amorphous HfO2 with 6.7 OH per nm², reaction [C2H5O]* + Hf(MeCp)2Me(OMe) → Me* + [C2H5O]Hf(MeCp)2(OMe) (Hf(MeCp)2Me(OMe) = methoxo(methyl)bis(methylcyclopentadienyl)hafnium) at a full inhibitor layer of ethanol (bound by EtOH + OH* → C2H5O* + H2O; 5.9 per nm²), 1.19 nm² cell; HSE06-D3(BJ)//r2SCAN+rVV10 (remark: not checked against measurements; a higher saddle may lie on the way; one patch of a glass that a learned potential made); apparent activation energy relative to the separated reactants 2.76 eV; activation energy from the adsorbed state 3.67 eV
a-SiO2 slab with 4.1 surface OH per nm², reaction O-H* + MoO2Cl2 → O-MoO2Cl* + HCl at a full inhibitor layer of phenol (bound by phenol + OH* → C6H5O* + H2O; 4.1 per nm²), less one molecule per cell,, 1.45 nm² cell; r2SCAN+rVV10 (remark: one patch of a glass that a learned potential made; the slab has a lower form); reacting H···Cl separation at the transition state 1.38 Å; reacting Mo···O separation at the transition state 2.06 Å; reacting O···H separation at the transition state 1.48 Å; reacting Mo···Cl separation at the transition state 2.66 Å
clean TiN(100), (cyclopentadienyl)tris(dimethylamido)zirconium adsorbed on a full inhibitor layer of butanethiol (bound by BuSH → C4H9S* + ½ H2; 5.6 per nm²), less one molecule per cell,, 1.78 nm² cell, gas at 10 Pa; transition-state theory on r2SCAN+rVV10 (remark: not checked against measurements; its electronic state is in doubt; the reference layer relaxed to a lower form; with estimated vibrations); log10 of the equilibrium fractional coverage of the molecular (non-dissociated) precursor state at 250 °C, ignoring its reactions -9.8